CrCo2Al [Fm-3m], -1% biaxial strain in the (001) plane by HSE06 hybrid DFT → min. optical phonon freq. at Γ (imag. as negative) 243.0 cm-1
CuMn2SnO6 [R3] by DFT (PBEsol) → ΔE_f -1.4 eV per atom
NiWSe4 [P2/c, monoclinic] by HSE06 hybrid DFT (remark: doubtful: a missing or small moment may come from starting with too little spin, or none) → calculated electronic band gap 0.0 eV
ScZrRuRh [F-43m, cubic] by r2SCAN meta-GGA (remark: without LO-TO splitting) → highest optical phonon frequency at Γ 253 cm-1
In6GaAlAs8 [R3m, rhombohedral] by PET-OMAD-S (machine-learned potential) → second-order elastic constant C44 22.55 GPa, Poisson's ratio (Voigt–Reuss–Hill average) 0.294, empirical Vickers hardness estimate 3.938 GPa, v_L (polycrystal) 4.092 km s⁻¹, transverse sound velocity v_t of the polycrystalline aggregate 2.209 km s⁻¹, Θ_D (elastic) 245.0 K
Ag3Al5 [P2/m, monoclinic] by HSE06 hybrid DFT → ΔE_f 0.0 eV per atom
TaCuSi2 [P4/nmm] by HSE06 hybrid DFT → second-order elastic constant C33 266.0 GPa, second-order elastic constant C44 126.8 GPa, Poisson's ratio (Voigt–Reuss–Hill average) 0.244, v_L (polycrystal) 6.048 km s⁻¹, transverse sound velocity v_t of the polycrystalline aggregate 3.521 km s⁻¹, Θ_D (elastic) 483.4 K
Ti3SeS5 [R3, rhombohedral] by optPBE-vdW → ΔE_f -1.4 eV per atom
Ag3In [I4/mmm] by AM05 → density of states N(E) averaged over approximately E_F ± 0.2 eV 0.278 states/eV per atom, average Fermi velocity 13.25 10⁵ m/s
In5PAs2Sb2 [C2/m, monoclinic] by DFT (PBEsol) → ΔE_f 0.0 eV per atom
Ti2Zr2N3 [C2/m, monoclinic], using the Ti2V2N3 cell parameters by DFT (PBEsol) → EPC constant λ 0.379, conduction-electron mean free path at 300 K 7.549 nm
Zr2MoPt [Fm-3m] by mBEEF → density of states N(E) averaged over approximately E_F ± 0.2 eV 0.381 states/eV per atom, average Fermi velocity 4.297 10⁵ m/s
MgZnHfTiN4 [P2/m, monoclinic] by r2SCAN meta-GGA (remark: doubtful) → mean clamped-ion dielectric constant 9.508, n_∞ (orientational average) 3.084
LiSrAs [P63/mmc, hexagonal] by SevenNet-l3i5+D3(BJ) (machine-learned potential) (remark: without LO-TO splitting) → highest optical phonon frequency at Γ 375 cm-1
In4AlBi3Sb2 [C2, monoclinic] by DFT (PBEsol) → average volume per atom 35 Å^3/atom
TaMnCrS6 [Cm, monoclinic] by r2SCAN-L (remark: doubtful: it includes the strain energy of another functional's geometry) → ΔE_f -1.0 eV per atom
Sr2Pd2Ag [Immm, orthorhombic] by HSE03 → min. optical phonon freq. at Γ (imag. as negative) 69.32 cm-1
LiZrIrSi [F-43m, cubic] by PET-OMat-S (machine-learned potential) → ΔE_f -0.8 eV per atom
B3N2P [I-4m2], +1.5% uniaxial strain along [100] by PET-OMat-S (machine-learned potential) (remark: without LO-TO splitting) → highest optical phonon frequency at Γ 967 cm-1
Ti3In2 [R-3m, rhombohedral] by PET-OMat-S (machine-learned potential) (remark: without LO-TO splitting) → highest optical phonon frequency at Γ 230 cm-1
SrAgPO4 [I-4, tetragonal] by r2SCAN+D3(BJ) → direction-averaged hole mass m_h (harmonic mean) 6.653 m0
HgSe [Pnma] by r2SCAN+D3(BJ) → ΔE_f -0.2 eV per atom [experiment: HgSe (sphalerite, F-43m): formation enthalpy -58.6 kJ/mol]
TiMoC [Pmn21, orthorhombic] by BEEF-vdW → average volume per atom 13 Å^3/atom
Ba2Cd2Au4LiZn [C222, orthorhombic] by OFR2 (remark: doubtful: it includes the strain energy of another functional's geometry) → ΔE_f -0.5 eV per atom